First-principles data

Formula, Space group, System, Functional, Energy of substitution [eV]
Y-Ni-Al compound YNiAl, "P31m, trigonal", "Cu_Ni (9-fold site), substituted fraction x = 1/9", SevenNet-l3i5 (machine-learned potential), 0.4